Computed values

optB86b-vdW predicts that a parallel bilayer of WSe2 sliding from AbA BcB to AbA CaC stacking (at -2% biaxial strain, sites lettered from the bottom, anions in capitals) (remark: the same calculation in r2SCAN+rVV10 missed its lab check; sensitive to the choice of valence shells) has a width of a shear domain wall in the Frenkel–Kontorova model of 4.55 nm. rev-vdW-DF2 predicts that the reaction Ni(CH3N(CH3)CH2C(CH3)O)(dmap)* → Ni(dmap)* + CH3N(CH3)CH2C(CH3)O* on Al/Ni-terminated NiAl(110) (dmap: 1-dimethylamino-2-propoxide) (remark: this method puts whole depositions too far uphill) has a reaction energy E$_{rxn}$, non-interacting separate adsorbates of -0.23 eV.